Computed values

In4BrCl3 in Pmn2_1, no. 31 by r²SCAN+rVV10 → number of electrons in occupied 5s states per In atom 1.8, occupied In 5s band centre relative to the VBM -2.44 eV, number of electrons in occupied 5p states per In atom 0.9, number of electrons in occupied 4p states per Br atom 5.3, occupied Br 4p band centre relative to the VBM -2.66 eV, number of electrons in occupied 3p states per Cl atom 5.4
Sr2Pd4Sb3As in P-4m2 by r2SCAN → number of electrons in occupied 4s states per As atom 1.8, arsenic 4s band centre (filled states only, Fermi level at zero) -10.87 eV, number of electrons in occupied 4p states per As atom 3.7, arsenic 4p band centre (filled states only, Fermi level at zero) -3.36 eV
TlCu6O8I in Fm-3m by r2SCAN → number of electrons in occupied 5p states per I atom 5.6, iodine 5p band centre (filled states only, Fermi level at zero) -2.38 eV, number of electrons in occupied 2p states per O atom 5.0, oxygen 2p band centre (filled states only, Fermi level at zero) -4.19 eV
Na3Y3HfS8 in R-3m by r2SCAN → number of electrons in occupied 4d states per Y atom 1.7, number of electrons in occupied 5d states per Hf atom 2.5, number of electrons in occupied 3p states per S atom 4.9, occupied S 3p band centre relative to the VBM -1.66 eV
YBiSiO5 in Pbca, no. 61 by r2SCAN → number of electrons in occupied 3p states per Si atom 0.9, occupied Si 3p band centre relative to the VBM -3.83 eV, number of electrons in occupied 2p states per O atom 5.1, occupied O 2p band centre relative to the VBM -2.22 eV
Y2AlSn in P2_1/m, no. 11 by r2SCAN → number of electrons in occupied 4d states per Y atom 2.0, yttrium 4d band centre (filled states only, Fermi level at zero) -1.57 eV, number of electrons in occupied 3p states per Al atom 2.4, aluminum 3p band centre (filled states only, Fermi level at zero) -1.95 eV, number of electrons in occupied 5s states per Sn atom 1.3, tin 5s band centre (filled states only, Fermi level at zero) -7.70 eV
Sr2ZnGa in P2_1/m, no. 11 by r2SCAN → number of electrons in occupied 3d states per Zn atom 10, zinc 3d band centre (filled states only, Fermi level at zero) -7.35 eV, number of electrons in occupied 4s states per Ga atom 1.7, gallium 4s band centre (filled states only, Fermi level at zero) -5.84 eV, number of electrons in occupied 4p states per Ga atom 3.6, gallium 4p band centre (filled states only, Fermi level at zero) -1.31 eV
La2MgZn4Al3 in P-4m2, no. 115 by r2SCAN → number of electrons in occupied 5d states per La atom 2.6, lanthanum 5d band centre (filled states only, Fermi level at zero) -1.83 eV, number of electrons in occupied 4f states per La atom 0.1, lanthanum 4f band centre (filled states only, Fermi level at zero) -1.41 eV, number of electrons in occupied 3d states per Zn atom 9.9, zinc 3d band centre (filled states only, Fermi level at zero) -7.39 eV
CaZnOSe in P63mc by r2SCAN → number of electrons in occupied 3d states per Zn atom 9.9, occupied Zn 3d band centre relative to the VBM -6.10 eV, number of electrons in occupied 2p states per O atom 5.4, occupied O 2p band centre relative to the VBM -2.25 eV, number of electrons in occupied 4p states per Se atom 5.3, occupied Se 4p band centre relative to the VBM -2.33 eV
Y2NiRhGa4 in Amm2, no. 38 by r2SCAN → number of electrons in occupied 4s states per Ga atom 1.1, gallium 4s band centre (filled states only, Fermi level at zero) -6.64 eV, number of electrons in occupied 4p states per Ga atom 2.2, gallium 4p band centre (filled states only, Fermi level at zero) -2.87 eV
Ti4NbSiSb2 in I4/mcm, no. 140 by r2SCAN → number of electrons in occupied 3d states per Ti atom 3.0, titanium 3d band centre (filled states only, Fermi level at zero) -1.66 eV, number of electrons in occupied 4d states per Nb atom 4.5, niobium 4d band centre (filled states only, Fermi level at zero) -2.32 eV, number of electrons in occupied 3p states per Si atom 3.1, silicon 3p band centre (filled states only, Fermi level at zero) -3.62 eV
Sn3As2P in I4/mmm, no. 139 by r2SCAN → number of electrons in occupied 5s states per Sn atom 1.6, tin 5s band centre (filled states only, Fermi level at zero) -6.85 eV, number of electrons in occupied 5p states per Sn atom 2.1, number of electrons in occupied 4s states per As atom 1.7, arsenic 4s band centre (filled states only, Fermi level at zero) -10.88 eV, number of electrons in occupied 4p states per As atom 3.6
CaUPd6 in P4/mmm, no. 123 by r2SCAN → number of electrons in occupied 6d states per U atom 2.8, uranium 6d band centre (filled states only, Fermi level at zero) -3.41 eV, number of electrons in occupied 5f states per U atom 2.8, uranium 5f band centre (filled states only, Fermi level at zero) -1.18 eV, number of electrons in occupied 4d states per Pd atom 9.3, palladium 4d band centre (filled states only, Fermi level at zero) -2.84 eV
Cr3Mn5 in Cmmm, no. 65 by r2SCAN → number of electrons in occupied 3d states per Cr atom 5.1, chromium 3d band centre (filled states only, Fermi level at zero) -2.67 eV, number of electrons in occupied 3d states per Mn atom 5.6, manganese 3d band centre (filled states only, Fermi level at zero) -3.51 eV
RaIn2I8 in C2/m, no. 12 by r²SCAN+rVV10 → number of electrons in occupied 5s states per In atom 1.0, occupied In 5s band centre relative to the VBM -5.68 eV, number of electrons in occupied 5p states per In atom 1.6, number of electrons in occupied 5p states per I atom 5.3, occupied I 5p band centre relative to the VBM -1.22 eV
Pt2Cm5O12 in C2/m by r2SCAN → number of electrons in occupied 2p states per O atom 4.8, oxygen 2p band centre (filled states only, Fermi level at zero) -3.21 eV
ScAlIrO6 in P-31c, no. 163 by r2SCAN → number of electrons in occupied 2p states per O atom 4.9, occupied O 2p band centre relative to the VBM -3.26 eV
BiSb in Pmma, no. 51 by r²SCAN+rVV10 → number of electrons in occupied 5p states per Sb atom 3.2, antimony 5p band centre (filled states only, Fermi level at zero) -2.98 eV
C3H4KN3O4 in C2/m, no. 12 by r²SCAN+rVV10 → number of electrons in occupied 3p states per K atom 6.0, occupied K 3p band centre relative to the VBM -10.48 eV, number of electrons in occupied 2p states per C atom 1.8, occupied C 2p band centre relative to the VBM -6.25 eV, number of electrons in occupied 2p states per O atom 4.8, occupied O 2p band centre relative to the VBM -2.63 eV
Ca2Ag4Ga3Sn in P-4m2 by r2SCAN → number of electrons in occupied 5s states per Sn atom 1.5, tin 5s band centre (filled states only, Fermi level at zero) -7.44 eV, number of electrons in occupied 5p states per Sn atom 3.1, tin 5p band centre (filled states only, Fermi level at zero) -3.00 eV
SrBiPuO6 in P-31c, no. 163 by r²SCAN+U → number of electrons in occupied 6s states per Bi atom 1.8, occupied Bi 6s band centre relative to the VBM -7.14 eV, number of electrons in occupied 6p states per Bi atom 1.2, occupied Bi 6p band centre relative to the VBM -3.38 eV, number of electrons in occupied 6d states per Pu atom 1.6, occupied Pu 6d band centre relative to the VBM -3.26 eV
C13H13FN2OS in P-1, no. 2 by r²SCAN+rVV10 → number of electrons in occupied 2p states per C atom 2.7, occupied C 2p band centre relative to the VBM -5.10 eV, number of electrons in occupied 1s states per H atom 0.6, occupied H 1s band centre relative to the VBM -5.67 eV, number of electrons in occupied 2p states per O atom 4.6, occupied O 2p band centre relative to the VBM -3.19 eV
C20H16N4O4 in P-1, no. 2 by r²SCAN+rVV10 → number of electrons in occupied 2p states per N atom 3.3, occupied N 2p band centre relative to the VBM -6.68 eV
La2Pt4AgGe3 in P-4m2 by r2SCAN → number of electrons in occupied 5d states per La atom 2.0, lanthanum 5d band centre (filled states only, Fermi level at zero) -2.82 eV, number of electrons in occupied 4f states per La atom 0.2, lanthanum 4f band centre (filled states only, Fermi level at zero) -2.17 eV, number of electrons in occupied 5d states per Pt atom 9.0, platinum 5d band centre (filled states only, Fermi level at zero) -3.61 eV
CaAl3 in Pmmn, no. 59 by r2SCAN → number of electrons in occupied 3p states per Al atom 2.4, aluminum 3p band centre (filled states only, Fermi level at zero) -3.20 eV
CaB3O4(OH)3·H2O in P2_1/c, no. 14 by r2SCAN → number of electrons in occupied 1s states per H atom 0.4, occupied H 1s band centre relative to the VBM -6.32 eV, number of electrons in occupied 2p states per B atom 1.1, occupied B 2p band centre relative to the VBM -5.17 eV, number of electrons in occupied 2p states per O atom 5.0, occupied O 2p band centre relative to the VBM -3.05 eV
CH3N2ORb in Pbca, no. 61 by r²SCAN+rVV10 → number of electrons in occupied 4p states per Rb atom 6.0, occupied Rb 4p band centre relative to the VBM -9.25 eV, number of electrons in occupied 2p states per C atom 1.7, occupied C 2p band centre relative to the VBM -5.57 eV, number of electrons in occupied 2p states per O atom 4.8, occupied O 2p band centre relative to the VBM -2.58 eV
BaMgAu4Sn2 in R-3m by r2SCAN → number of electrons in occupied 5p states per Ba atom 6.0, barium 5p band centre (filled states only, Fermi level at zero) -13.81 eV, number of electrons in occupied 5d states per Au atom 9.7, gold 5d band centre (filled states only, Fermi level at zero) -4.86 eV, number of electrons in occupied 5s states per Sn atom 1.7, tin 5s band centre (filled states only, Fermi level at zero) -7.36 eV
Cu5In in C2/m by r2SCAN → number of electrons in occupied 3d states per Cu atom 9.8, copper 3d band centre (filled states only, Fermi level at zero) -3.14 eV, number of electrons in occupied 5s states per In atom 1.3, indium 5s band centre (filled states only, Fermi level at zero) -6.55 eV, number of electrons in occupied 5p states per In atom 2.8, indium 5p band centre (filled states only, Fermi level at zero) -3.94 eV
Cs4PoO4 in P-1 by r²SCAN+rVV10 → number of electrons in occupied 5p states per Cs atom 5.9, occupied Cs 5p band centre relative to the VBM -8.53 eV, number of electrons in occupied 6p states per Po atom 2.0, occupied Po 6p band centre relative to the VBM -4.01 eV, number of electrons in occupied 2p states per O atom 5.2, occupied O 2p band centre relative to the VBM -1.92 eV
Sr3Ga4Sn2 in C2/m by r2SCAN → number of electrons in occupied 5p states per Sn atom 3.3, tin 5p band centre (filled states only, Fermi level at zero) -2.51 eV
Ba3GaO in Pnma, no. 62 by r²SCAN+rVV10 → number of electrons in occupied 2p states per O atom 5.3, oxygen 2p band centre (filled states only, Fermi level at zero) -3.49 eV